1. the reaction SiHI2* → SiI2* + H* on Si-terminated TiSi(210) (axes b < c < a): optB88-vdW//rev-vdW-DF2 (remark: the same calculation in rev-vdW-DF2 missed its lab check; a bond is so stretched that an adsorbate may be little more than its pieces; the barrier may be far too high, as the path may not begin at the reactant's lowest pose) activation barrier from the adsorbed reactant 0.68 eV